DFT results

formula, space group, case, functional, remark, ΔE_sub [eV]
thortveitite-type Y2Si2O7, -, "Ti(Si) defect, 1/6 substitution", r2SCAN+rVV10, -, -0.30
Au2 Ca1 Mg2, No. 10, "Ag(Au) defect, 1/12 substitution", r2SCAN, -, 1.00
1T-NbSe2, -, "Sr(Nb) defect, 1/9 substitution", HSE06, doubtful: it includes the strain energy of another functional's geometry, 0.77
Cu1 Te4 Ti2, No. 141, "Cr(Cu) defect, 1/4 substitution", r2SCAN, -, 0.27
Ag1 N1 O3, No. 167, "Cu(Ag) defect, 1/6 substitution", r2SCAN, -, 0.12
S7 Ta1 Te1 W3, No. 1, "Br(S) defect (site 3 of 7), 1/14 substitution", r2SCAN+D3(BJ), -, 0.25
As1 Br6 Fr2 Na1, No. 225, "P(As) defect, 1/4 substitution", r2SCAN+rVV10, -, 0.86
alpha-quartz SiO2, No. 154, "Pd(Si) defect, 1/18 substitution", vdW-DF-cx, doubtful: it includes the strain energy of another functional's geometry, 11.21
Cs1 Cu1 Na1 P1, No. 11, "Sn(P) defect, 1/8 substitution", LDA, doubtful: it includes the strain energy of another functional's geometry, 1.79
Ga7Te10, R32, "Li substituting for Ga (site 2 of 3), 1 in 14", r2SCAN, -, -0.75
C54 TiSi2, -, "Sb(Ti) defect, 1/12 substitution", r2SCAN, -, 5.64
Ca1 O4 W1, No. 15, "Mo(W) defect, 1/4 substitution", r2SCAN, doubtful, 0.48
Ga1 In1 O4 Zn1, No. 160, "Cd(In) defect, 1/4 substitution", r2SCAN, -, 3.11
Ge3Si5, I-42m, "P substituting for Ge (site 1 of 2), 1 in 12", PBEsol, -, 0.21
Hf2SnS4Se2, P3m1, "As substituting for S (site 4 of 4), 1 in 16", rVV10, -, 2.70
Al1 Pt5 Zn2, No. 55, "Ag(Pt) defect (next to 1 Al, 7 Pt and 4 Zn), 1/20 substitution", MACE-MPA-0 (machine-learned potential), -, 0.61